First-principles data

orthorhombic MgFeGa4 (space group Pmma) by r²SCAN → nearest neighbours (Fe–Ga) 2.38 Å, nearest neighbours (Mg–Fe) 2.71 Å
orthorhombic FeIrSi (space group Pnma) by r²SCAN → nearest neighbours (Ir–Si) 2.44 Å, nearest neighbours (Fe–Si) 2.49 Å
rhombohedral Hg3CrO2F6 (space group R-3m) by r2SCAN+U+rVV10 → nearest neighbours (Cr–F) 1.83 Å, nearest neighbours (Hg–O) 2.08 Å
monoclinic VP2O7 (space group C2/c) by r2SCAN+U → nearest neighbours (P–O) 1.48 Å, nearest neighbours (V–O) 1.59 Å
orthorhombic RhGa2Sn (space group Cmcm) by r²SCAN → nearest neighbours (Rh–Sn) 2.61 Å, nearest neighbours (Ga–Ga) 2.64 Å
orthorhombic Sr2CaZn (space group Imm2) by r²SCAN → nearest neighbours (Ca–Zn) 3.11 Å, nearest neighbours (Sr–Zn) 3.29 Å
La2MgN2I2 (space group I4/mmm) by r2SCAN+rVV10 → nearest neighbours (Mg–N) 2.09 Å, nearest neighbours (La–N) 2.59 Å, nearest neighbours (Mg–I) 3.32 Å
triclinic C2S7Cl6 (space group P-1) by r2SCAN+rVV10 → nearest neighbours (C–Cl) 1.77 Å, nearest neighbours (C–S) 1.83 Å, nearest neighbours (S–S) 2.03 Å
orthorhombic Cs2CoBr4Cl2 (space group Immm) by r2SCAN+U+rVV10 → nearest neighbours (Co–Cl) 2.28 Å, nearest neighbours (Co–Br) 2.50 Å, nearest neighbours (Cs–Cl) 3.56 Å
orthorhombic FeZr6Br14 (space group Cmce) by r2SCAN+rVV10 → nearest neighbours (Fe–Zr) 2.41 Å, nearest neighbours (Zr–Br) 2.68 Å
rhombohedral Hf3MnFe8 (space group R3m) by r²SCAN → nearest neighbours (Fe–Fe) 2.44 Å, nearest neighbours (Hf–Fe) 2.81 Å, nearest neighbours (Mn–Fe) 2.86 Å
monoclinic Na2InCrSe4 (space group P2/m) by r²SCAN → nearest neighbours (Cr–Se) 2.60 Å, nearest neighbours (In–Se) 2.74 Å, nearest neighbours (Na–Se) 2.93 Å
tetragonal Ag2Zn9Al (space group P4/mmm) by r²SCAN → nearest neighbours (Ag–Zn) 2.74 Å, nearest neighbours (Zn–Al) 2.74 Å, nearest neighbours (Zn–Zn) 2.74 Å
Ni5Al3Ge2 (space group Cmcm) by r²SCAN → nearest neighbours (Ni–Al) 2.38 Å, nearest neighbours (Ni–Ge) 2.41 Å
panichiite (ammonium hexachlorostannate) by r2SCAN+rVV10 → nearest neighbours (N–H) 1.03 Å, nearest neighbours (Sn–Cl) 2.44 Å
orthorhombic KTlCdGeTe4 (space group I222) by r2SCAN+rVV10 → nearest neighbours (Ge–Te) 2.62 Å, nearest neighbours (Cd–Te) 2.86 Å, nearest neighbours (Tl–Te) 3.50 Å, nearest neighbours (K–Te) 3.53 Å